- 3C-CSi in #216, iridium on the silicon site, 3C polytype, charge 0, spin 1/2, about Cs symmetry, nucleus: C with 3 Si at 1.87 to 1.91 Å and 1 Ir at 1.99 Å, 1.99 Å from the atom with the most spin, mean of 2 alike: r²SCAN on HSE06 geometries (remark: probably depends on the cell's size) N↑ − N↓ in the atom's Voronoi cell 0.045 electrons
- monoclinic HfO2 in #14, tin–fluorine defect pair (Sn(Hf)–F(O)), charge 0, spin 1/2, on the O site with 3 Hf at a mean 2.08 Å, about C1 symmetry, nucleus: Hf with 7 O at 2.01 to 2.29 Å, 3.84 Å from the atom with the most spin: r²SCAN on HSE06 geometries (remark: this charge is never the stable one) N↑ − N↓ in the atom's Voronoi cell 0.006 electrons
- ordered Hf0.5Zr0.5O2 in #7, silicon–carbon defect pair (Si(Hf)–C(O)), polar orthorhombic phase, Hf and Zr in alternate (001) planes, charge +1, spin 1/2, on the O site with 2 Hf and 1 Zr at a mean 2.11 Å, about C1 symmetry, nucleus: Zr with 7 O at 2.02 to 2.87 Å and 1 C at 2.45 Å, 2.45 Å from the atom with the most spin: PBEsol on HSE06 geometries N↑ − N↓ in the atom's Voronoi cell -0.004 electrons
- diamond cubic Si, zinc–sulfur defect pair (Zn(Si)–S(Si)), charge +1, spin 1/2, about Cs symmetry, nucleus: Si with 4 Si at 2.35 to 2.36 Å, 3.81 Å from the atom with the most spin, mean of 2 alike, the lower in isotropic coupling's size of 2 such: r²SCAN on HSE06 geometries (remark: probably depends on the cell's size) N↑ − N↓ in the atom's Voronoi cell 0.014 electrons